Calculated properties

| Crystal | Case | Theory | Remark | Result |
|---|---|---|---|---|
| α-cristobalite SiO2(101) surface with 4.9 single silanol groups per nm² | Hf atom (in C9H23HfN3; bonded to 3 N, and to 2 O of the surface) of the adsorbed product of the step O-Hf(NEtMe)3* + H → O-Hf(NEtMe)2(NMeCHMe)* + H2 (earlier: Hf(NEtMe)4 binds at O-H and loses NEtMe as HNEtMe), surface concentration Γ = 0.61 nm⁻² | r2SCAN ΔSCF on r2SCAN+rVV10 geometries | its lab check passed, but had no case like this; its calibration, in a metal, may not carry over; the product may have lower forms; less sure for a transition metal in a compound | binding energy E_b of the hafnium 4f7/2 level with respect to the vacuum level of the surface without adsorbates (calibrated to one measured line) 20.62 eV |
| a-InGaZnO4 | O atom (bonded to 2 Ga and 2 Zn; 3.48 Å from the defect) at an O vacancy (charge 0; the missing O was bonded to 2 In, 1 Ga and 1 Zn; nearest metals In at 1.9 Å, Zn at 2.0 Å, Ga at 2.0 Å, In at 2.1 Å and Zn at 3.3 Å) | LAK on r2SCAN geometries | such values missed their lab check; a learned potential made the glass; the sign means little, as η is near 1 | ¹⁷O quadrupole coupling C_Q (eQV_zz/h) -3.30 MHz |